RPBE run on tantalum nitride [Fm3̄m], tensile axis ∥ [100], all other σij = 0 (remark: in r2SCAN the structure is unstable, or nearly so, even before it's strained) finished: true tensile stress at 12.5% strain = 22.3 GPa, true tensile stress at 13.8% strain = 21.7 GPa, true tensile stress at 15% strain = 21.3 GPa
r²SCAN run on carbon [Fd3̄m], uniaxial deformation normal to the (110) planes, Poisson effect suppressed finished: true tensile stress at 1.2% strain = 13.9 GPa, true tensile stress at 3% strain = 32.7 GPa, true tensile stress at 6% strain = 59.0 GPa, true tensile stress at 9% strain = 79.6 GPa, true tensile stress at 12% strain = 95.1 GPa, true tensile stress at 15% strain = 106.1 GPa
RPBE run on aluminum [Fm3̄m], stretched along [100] with all other stress components relaxed to a constant 8 GPa hydrostatic pressure, stress and strain in excess of their hydrostatic values (remark: past the first instability in r2SCAN) finished: true tensile stress at 47.5% strain = 19.3 GPa, true tensile stress at 50% strain = 19.1 GPa
r²SCAN run on gallium nitride [P6₃mc], wurtzite phase, under uniaxial tensile stress in the [21̄1̄3] direction finished: true tensile stress at 15% strain = 33.5 GPa, true tensile stress at 17.5% strain = 36.4 GPa, true tensile stress at 20% strain = 37.6 GPa, true tensile stress at 21.2% strain = 37.0 GPa, true tensile stress at 22.5% strain = 24.0 GPa